First-principles data

Task: estimate the r2SCAN+rVV10 result for the reaction Si-H + HBr → Si-Br + H2 of one molecule with one Si-H bond in Si36N22C28H54 model of a-SiCN:H at 39 at% H (single site chosen for low TS energy, bond length: 1.5 Å, attacked Si coordination: 1 H + 1 N + 2 C, leaving H coordination: 1 Si) (remark: this method missed its lab check on reaction energies; the glass is a bond-switching model).
Answer: free energy of reaction (each gas at 1 bar, with the by-product removed to the gas, 25 °C) -1.04 eV, free energy of reaction (each gas at 1 bar, with the by-product removed to the gas, 400 °C) -0.95 eV and free energy of reaction (each gas at 1 bar, with the by-product removed to the gas, 900 °C) -0.86 eV

Task: estimate the r2SCAN+rVV10 result for the reaction Si-O + NH3 → Si-NH2 + H-O of one molecule with one Si-O bond in SiO2 glass of ordinary density modelled by the bond-switching method (one bond selected for low E_product, r = 1.64 Å, θ(Si–O–Si) = 143°, nearest neighbors of attacked Si: 4 O, of leaving O: 2 Si) (remark: this method missed its lab check on reaction energies; the glass is a bond-switching model).
Answer: free energy of reaction (each gas at 1 bar, 25 °C) 0.12 eV, free energy of reaction (each gas at 1 bar, 400 °C) 0.75 eV and free energy of reaction (each gas at 1 bar, 900 °C) 1.54 eV

Task: estimate the r2SCAN+rVV10 result for the reaction Si-O + NH3 → Si-NH2 + H-O of one molecule with one Si-O bond in organosilicate glass (SiCOH) with one methyl group to each Si (modelled as Si22C22O33H66) (at one 1.62 Å bond picked as typical, with the attacked Si bonded to 3 O and 1 C, and the leaving O to 2 Si at an angle of 150° to the bond) (remark: this method missed its lab check on reaction energies; the glass is a bond-switching model).
Answer: free energy of reaction (each gas at 1 bar, 25 °C) 0.80 eV, free energy of reaction (each gas at 1 bar, 400 °C) 1.37 eV and free energy of reaction (each gas at 1 bar, 900 °C) 2.06 eV

Task: estimate the r2SCAN+rVV10 result for the reaction Si-O + NH3 → Si-NH2 + H-O of one molecule with one Si-O bond in phosphosilicate glass with one P to eight Si (modelled as Si32P4O74) (at one 1.63 Å bond picked for a low transition state and for a low product, with the attacked Si bonded to 4 O, and the leaving O to 1 P and 1 Si at an angle of 155° to the bond) (remark: this method missed its lab check on reaction energies; the glass is a bond-switching model).
Answer: free energy of reaction (each gas at 1 bar, 25 °C) 0.22 eV, free energy of reaction (each gas at 1 bar, 400 °C) 0.84 eV and free energy of reaction (each gas at 1 bar, 900 °C) 1.61 eV

Q: What does r2SCAN+rVV10 give for the reaction Si-F + HF → Si-F + HF of one molecule with one Si-F bond in fluorinated silicate glass (SiOF) containing 7 at.% F (Si36F8O68 cell) (one 1.58 Å bond taken as typical, bond lengths at the attacked Si: 1.58 Å to F and 1.60, 1.60, 1.61 Å to O, outgoing F attached to 1 Si) (remark: this method missed its lab check on reaction energies; the glass is a bond-switching model; an exchange, so it measures only a rearrangement of the glass)?
A: The free energy of reaction (each gas at 1 bar, with the by-product removed to the gas, 25 °C) is 0.00 eV, the free energy of reaction (each gas at 1 bar, with the by-product removed to the gas, 400 °C) is 0.00 eV and the free energy of reaction (each gas at 1 bar, with the by-product removed to the gas, 900 °C) is 0.00 eV.

Task: estimate the r2SCAN+rVV10 result for the reaction B-N + H2O → B-OH + H-N of one molecule with one B-N bond in amorphous SiBCN containing 8 atomic percent hydrogen (modeled as Si28B24N54C8H10) (scission of a representative 1.51 Å B–N bond, attacked B attached to 2 N and 1 C, leaving-group N to 1 B and 2 Si at 124° and 140° relative to the scissile bond) (remark: this method missed its lab check on reaction energies; the glass is a bond-switching model; this glass's gap and easiest reactions may be those of defects).
Answer: free energy of reaction (each gas at 1 bar, 25 °C) 0.01 eV, free energy of reaction (each gas at 1 bar, 400 °C) 0.64 eV and free energy of reaction (each gas at 1 bar, 900 °C) 1.43 eV

Task: estimate the r2SCAN+rVV10 result for the reaction Si-N + HCl → Si-Cl + H-N of one molecule with one Si-N bond in vitreous Si3N4 (single 1.74 Å bond picked for low TS energy, attacked Si 4-fold coordinated by N, leaving N 3-fold coordinated by Si with its other bonds at 91° and 124° to this one) (remark: this method missed its lab check on reaction energies; a learned potential made the glass; the molecule falls apart with no barrier; the attacked bond doesn't fully break).
Answer: free energy of reaction (each gas at 1 bar, 25 °C) 2.24 eV, free energy of reaction (each gas at 1 bar, 400 °C) 2.88 eV and free energy of reaction (each gas at 1 bar, 900 °C) 3.71 eV

Task: estimate the r2SCAN+rVV10 result for the reaction Si-N + NH3 → Si-NH2 + H-N of one molecule with one Si-N bond in amorphous Hf2Si2O5N2 (at one 1.7 Å bond picked as typical, with the attacked Si bonded to 2 O and 2 N, and the leaving N to 3 Si at angles of 122° and 123° to the bond) (remark: this method missed its lab check on reaction energies; a learned potential made the glass; other bonds change too; the search is unsure in glasses with a metal; the attacked bond doesn't fully break).
Answer: free energy of reaction (each gas at 1 bar, 25 °C) 1.40 eV, free energy of reaction (each gas at 1 bar, 400 °C) 2.04 eV and free energy of reaction (each gas at 1 bar, 900 °C) 2.85 eV

Task: estimate the r2SCAN+rVV10 result for the reaction Si-O + NH3 → Si-NH2 + H-O of one molecule with one Si-O bond in amorphous SiO2 network averaging 1/6 OH group per Si atom (model stoichiometry Si36O75H6) (for one 1.64 Å Si–O bond chosen for its low-energy transition state, attacked Si coordinated by 4 O, leaving O by 2 Si, Si–O–Si angle 120°) (remark: this method missed its lab check on reaction energies; the glass is a bond-switching model).
Answer: free energy of reaction (each gas at 1 bar, 25 °C) 0.51 eV, free energy of reaction (each gas at 1 bar, 400 °C) 1.13 eV and free energy of reaction (each gas at 1 bar, 900 °C) 1.92 eV

Task: estimate the r2SCAN+rVV10 result for the reaction Si-O + HF → Si-F + H-O of one molecule with one Si-O bond in amorphous SiO_x network with stoichiometry x = 1.75 (represented by Si40O70) (one bond selected for low E_product, r = 1.63 Å, θ(Si–O–Si) = 139°, nearest neighbors of attacked Si: 4 O, of leaving O: 2 Si) (remark: this method missed its lab check on reaction energies; the glass is a bond-switching model).
Answer: free energy of reaction (each gas at 1 bar, 25 °C) -0.53 eV, free energy of reaction (each gas at 1 bar, 400 °C) 0.01 eV and free energy of reaction (each gas at 1 bar, 900 °C) 0.69 eV

Q: What does r2SCAN+rVV10 give for the reaction B-O + H2O → B-OH + H-O of one molecule with one B-O bond in amorphous Si28B6P4O75 (BPSG, 3 B : 2 P : 14 Si) (at one 1.36 Å bond chosen for a low-energy saddle point, where the B under attack has 3 O neighbours and the leaving O has 1 B and 1 Si, its other bond lying at 160° to this one) (remark: this method missed its lab check on reaction energies; the glass is a bond-switching model)?
A: The free energy of reaction (each gas at 1 bar, 25 °C) is -0.18 eV, the free energy of reaction (each gas at 1 bar, 400 °C) is 0.44 eV and the free energy of reaction (each gas at 1 bar, 900 °C) is 1.24 eV.

Task: estimate the r2SCAN+rVV10 result for the reaction Zn-O + HF → Zn-F + H-O of one molecule with one Zn-O bond in vitreous InGaZnO4 (at one 1.99 Å bond picked for a low product, with the attacked Zn bonded to 4 O, and the leaving O to 1 Ga, 1 Zn and 1 In at angles of 100° and 116° to the bond) (remark: this method missed its lab check on reaction energies; a learned potential made the glass; other bonds change too; the search is unsure in glasses with a metal; the molecule falls apart with no barrier; includes a lasting rearrangement of the glass).
Answer: free energy of reaction (each gas at 1 bar, 25 °C) -0.85 eV, free energy of reaction (each gas at 1 bar, 400 °C) -0.27 eV and free energy of reaction (each gas at 1 bar, 900 °C) 0.49 eV

Q: What does r2SCAN+rVV10 give for the reaction Si-Si + H2O → Si-OH + H-Si of one molecule with one Si-Si bond in a-SiC:H (42 at.% H, Si40C44H60) (single representative site, bond length 2.4 Å, nearest neighbors 1 H, 1 C and 2 Si for the attacked Si and 3 C and 1 Si for the leaving Si, whose other bonds lie at 89°, 111° and 119° to the breaking bond) (remark: this method missed its lab check on reaction energies; the glass is a bond-switching model)?
A: The free energy of reaction (each gas at 1 bar, 25 °C) is 0.66 eV, the free energy of reaction (each gas at 1 bar, 400 °C) is 1.31 eV and the free energy of reaction (each gas at 1 bar, 900 °C) is 2.14 eV.

Task: estimate the r2SCAN+rVV10 result for the reaction Si-C + H2 → Si-H + H-C of one molecule with one Si-C bond in amorphous SiOCN containing 11 atomic percent hydrogen (modeled as Si40O40N18C10H14) (at one 1.99 Å bond picked for a low transition state, with the attacked Si bonded to 2 O, 1 N and 1 C, and the leaving C to 4 Si at angles of 101°, 109° and 119° to the bond) (remark: this method missed its lab check on reaction energies; the glass is a bond-switching model).
Answer: free energy of reaction (each gas at 1 bar, 25 °C) 0.47 eV, free energy of reaction (each gas at 1 bar, 400 °C) 1.00 eV and free energy of reaction (each gas at 1 bar, 900 °C) 1.71 eV

Q: What does r2SCAN+rVV10 give for the reaction Ti-O + H2O → Ti-OH + H-O of one molecule with one Ti-O bond in vitreous TiO2 (for one representative 1.92 Å Ti–O bond, attacked Ti coordinated by 6 O, leaving O by 3 Ti, at 97° and 155° to the breaking bond) (remark: this method missed its lab check on reaction energies; a learned potential made the glass; other bonds change too; the search is unsure in glasses with a metal; the attacked bond doesn't fully break)?
A: The free energy of reaction (each gas at 1 bar, 25 °C) is 0.88 eV, the free energy of reaction (each gas at 1 bar, 400 °C) is 1.54 eV and the free energy of reaction (each gas at 1 bar, 900 °C) is 2.38 eV.

Q: What does r2SCAN+rVV10 give for the reaction Si-O + H2 → Si-H + H-O of one molecule with one Si-O bond in amorphous carbon-doped silicon oxide (SiCOH) with a methyl/Si molar ratio of two thirds (represented by Si27C18O45H54) (for one representative 1.64 Å Si–O bond, attacked Si coordinated by 3 O and 1 C, leaving O by 2 Si, Si–O–Si angle 134°) (remark: this method missed its lab check on reaction energies; the glass is a bond-switching model)?
A: The free energy of reaction (each gas at 1 bar, 25 °C) is 1.70 eV, the free energy of reaction (each gas at 1 bar, 400 °C) is 2.15 eV and the free energy of reaction (each gas at 1 bar, 900 °C) is 2.75 eV.

Task: estimate the r2SCAN+rVV10 result for the reaction Si-O + HCl → Si-Cl + H-O of one molecule with one Si-O bond in methyl-terminated OSG (SiCOH) with Me/Si ≈ 0.33 (Si30C10O55H30 cell) (for one 1.62 Å Si–O bond chosen for its low-energy transition state, attacked Si coordinated by 4 O, leaving O by 2 Si, Si–O–Si angle 122°) (remark: this method missed its lab check on reaction energies; the glass is a bond-switching model).
Answer: free energy of reaction (each gas at 1 bar, 25 °C) 0.76 eV, free energy of reaction (each gas at 1 bar, 400 °C) 1.30 eV and free energy of reaction (each gas at 1 bar, 900 °C) 1.98 eV

Q: What does r2SCAN+rVV10 give for the reaction Hf-O + H2O → Hf-OH + H-O of one molecule with one Hf-O bond in vitreous HfAl2O5 (at one 3.89 Å bond picked for a low transition state and for a low product, with the attacked Hf bonded to 6 O, and the leaving O to 1 Al and 2 Hf at angles of 64°, 67° and 134° to the bond) (remark: this method missed its lab check on reaction energies; a learned potential made the glass; other bonds change too; the search is unsure in glasses with a metal; the molecule falls apart with next to no barrier; the attacked bond doesn't fully break; counted from a lower form of the glass)?
A: The free energy of reaction (each gas at 1 bar, 25 °C) is -0.92 eV, the free energy of reaction (each gas at 1 bar, 400 °C) is -0.26 eV and the free energy of reaction (each gas at 1 bar, 900 °C) is 0.57 eV.

Q: What does r2SCAN+rVV10 give for the reaction Si-N + H2 → Si-H + H-N of one molecule with one Si-N bond in silicon-rich hydrogenated amorphous silicon nitride (SiN:H) with 13% H (modelled as Si52N56H16) (at one 1.75 Å bond picked as typical, with the attacked Si bonded to 4 N, and the leaving N to 3 Si at angles of 125° and 127° to the bond) (remark: this method missed its lab check on reaction energies; the glass is a bond-switching model)?
A: The free energy of reaction (each gas at 1 bar, 25 °C) is 1.68 eV, the free energy of reaction (each gas at 1 bar, 400 °C) is 2.17 eV and the free energy of reaction (each gas at 1 bar, 900 °C) is 2.83 eV.

Task: estimate the r2SCAN+rVV10 result for the reaction Hf-O + NH3 → Hf-NH2 + H-O of one molecule with one Hf-O bond in vitreous HfO2 (for one representative 2.04 Å Hf–O bond, attacked Hf coordinated by 6 O, leaving O by 3 Hf, at 103° and 140° to the breaking bond) (remark: this method missed its lab check on reaction energies; a learned potential made the glass; other bonds change too; the search is unsure in glasses with a metal; the attacked bond doesn't fully break; counted from a lower form of the glass).
Answer: free energy of reaction (each gas at 1 bar, 25 °C) 2.10 eV, free energy of reaction (each gas at 1 bar, 400 °C) 2.77 eV and free energy of reaction (each gas at 1 bar, 900 °C) 3.62 eV

Q: What does r2SCAN+rVV10 give for the reaction Si-H + HBr → Si-Br + H2 of one molecule with one Si-H bond in amorphous hydrogenated silicon nitride (SiN:H) with 20 atomic percent hydrogen (simulation cell Si44N62H26) (for a single site chosen for its low-energy product, bond length 1.48 Å, the Si under attack bound to 1 H and 3 N and the departing H to 1 Si) (remark: this method missed its lab check on reaction energies; the glass is a bond-switching model)?
A: The free energy of reaction (each gas at 1 bar, with the by-product removed to the gas, 25 °C) is -1.16 eV, the free energy of reaction (each gas at 1 bar, with the by-product removed to the gas, 400 °C) is -1.08 eV and the free energy of reaction (each gas at 1 bar, with the by-product removed to the gas, 900 °C) is -1.00 eV.

Task: estimate the r2SCAN+rVV10 result for the reaction Si-Si + HF → Si-F + H-Si of one molecule with one Si-Si bond in hydrogenated amorphous silicon, with 10% H (modelled as H12Si108) (at one 2.43 Å bond picked for a low product, with the attacked Si bonded to 4 Si, and the leaving Si to 4 Si at angles of 62°, 91° and 119° to the bond) (remark: this method missed its lab check on reaction energies; a learned potential made the glass; some cells of the glass have a lower form).
Answer: free energy of reaction (each gas at 1 bar, 25 °C) -1.86 eV, free energy of reaction (each gas at 1 bar, 400 °C) -1.28 eV and free energy of reaction (each gas at 1 bar, 900 °C) -0.55 eV

Task: estimate the r2SCAN+rVV10 result for the reaction Si-C + NH3 → Si-NH2 + H-C of one molecule with one Si-C bond in SiCO glass without hydrogen (carbon content 9 at.%, represented by Si42C10O64) (for one 2.05 Å bond picked to give a low-energy transition state, where C bonded to 4 Si (at 100°, 101° and 113° to the bond) is displaced from Si bonded to 2 O and 2 C) (remark: this method missed its lab check on reaction energies; the glass is a bond-switching model).
Answer: free energy of reaction (each gas at 1 bar, 25 °C) 0.16 eV, free energy of reaction (each gas at 1 bar, 400 °C) 0.81 eV and free energy of reaction (each gas at 1 bar, 900 °C) 1.65 eV

Q: What does r2SCAN+rVV10 give for the reaction La-O + H2O → La-OH + H-O of one molecule with one La-O bond in amorphous La2Si2O7 (at one 2.16 Å bond picked for a low transition state, with the attacked La bonded to 6 O, and the leaving O to 3 La at angles of 127° and 138° to the bond) (remark: this method missed its lab check on reaction energies; a learned potential made the glass; other bonds change too; the search is unsure in glasses with a metal; the attacked bond doesn't fully break)?
A: The free energy of reaction (each gas at 1 bar, 25 °C) is -0.54 eV, the free energy of reaction (each gas at 1 bar, 400 °C) is 0.07 eV and the free energy of reaction (each gas at 1 bar, 900 °C) is 0.83 eV.

Q: What does r2SCAN+rVV10 give for the reaction Si-O + H2 → Si-H + H-O of one molecule with one Si-O bond in organosilicate glass (SiCOH) with CH2 as a quarter of its bridges (modelled as Si32C16O48H32) (at one 1.63 Å bond picked as typical, with the attacked Si bonded to 4 O, and the leaving O to 2 Si at an angle of 128° to the bond) (remark: this method missed its lab check on reaction energies; the glass is a bond-switching model)?
A: The free energy of reaction (each gas at 1 bar, 25 °C) is 2.43 eV, the free energy of reaction (each gas at 1 bar, 400 °C) is 2.90 eV and the free energy of reaction (each gas at 1 bar, 900 °C) is 3.53 eV.

Q: What does r2SCAN+rVV10 give for the reaction Al-O + HF → Al-F + H-O of one molecule with one Al-O bond in vitreous Al2SiO5 (one 1.7 Å bond screened for low saddle-point and product energies, nearest neighbours 4 O for the attacked Al and 2 Al for the leaving O, whose bond angle is 126°) (remark: this method missed its lab check on reaction energies; a learned potential made the glass; other bonds change too; the search is unsure in glasses with a metal; the molecule falls apart with no barrier; the attacked bond doesn't fully break)?
A: The free energy of reaction (each gas at 1 bar, 25 °C) is -1.62 eV, the free energy of reaction (each gas at 1 bar, 400 °C) is -1.04 eV and the free energy of reaction (each gas at 1 bar, 900 °C) is -0.29 eV.

Q: What does r2SCAN+rVV10 give for the reaction Zr-O + HCl → Zr-Cl + H-O of one molecule with one Zr-O bond in amorphous ZrO2 (at one 1.94 Å bond picked for a low transition state and for a low product, with the attacked Zr bonded to 6 O, and the leaving O to 2 Zr at an angle of 150° to the bond) (remark: this method missed its lab check on reaction energies; a learned potential made the glass; other bonds change too; the search is unsure in glasses with a metal; the molecule falls apart with no barrier; includes a lasting rearrangement of the glass)?
A: The free energy of reaction (each gas at 1 bar, 25 °C) is -0.13 eV, the free energy of reaction (each gas at 1 bar, 400 °C) is 0.49 eV and the free energy of reaction (each gas at 1 bar, 900 °C) is 1.28 eV.

Q: What does r2SCAN+rVV10 give for the reaction Al-N + HCl → Al-Cl + H-N of one molecule with one Al-N bond in vitreous AlN (for one 1.89 Å Al–N linkage taken as typical, its attacked Al having 4 bonds to N and its outgoing N bridging 4 Al at 100°, 121° and 122° to the linkage) (remark: this method missed its lab check on reaction energies; a learned potential made the glass; other bonds change too; the search is unsure in glasses with a metal; the molecule falls apart with no barrier; the attacked bond doesn't fully break)?
A: The free energy of reaction (each gas at 1 bar, 25 °C) is 3.12 eV, the free energy of reaction (each gas at 1 bar, 400 °C) is 3.77 eV and the free energy of reaction (each gas at 1 bar, 900 °C) is 4.62 eV.

Q: What does r2SCAN+rVV10 give for the reaction Sr-O + H2O → Sr-OH + H-O of one molecule with one Sr-O bond in vitreous SrTiO3 (for one 2.76 Å bond chosen for a low-energy transition state, attacked Sr bonded to 7 O, leaving O bonded to 2 Ti and 2 Sr at 93°, 95° and 135° to that bond) (remark: this method missed its lab check on reaction energies; a learned potential made the glass; other bonds change too; the search is unsure in glasses with a metal; the attacked bond doesn't fully break)?
A: The free energy of reaction (each gas at 1 bar, 25 °C) is -0.31 eV, the free energy of reaction (each gas at 1 bar, 400 °C) is 0.29 eV and the free energy of reaction (each gas at 1 bar, 900 °C) is 1.05 eV.